* MnP-structured NiSi(010) with 1 O adatom/cell, in-plane cell area 114 Å²: r2SCAN meta-GGA (remark: not checked against measurements) k∥-conserving fraction of electron reflection 0.58, probability of electron reflection into another band 0.47